Crystal & Symmetry & Method & Reflectivity for light of wavelength 450 nm [%] & Reflectivity for light of wavelength 550 nm [%] & Reflectivity for light of wavelength 633 nm [%] & Reflectivity for light of wavelength 650 nm [%] \\
\hline
HoIrSn & P-62m & r²SCAN & 48 & 44 & 41 & 42 \\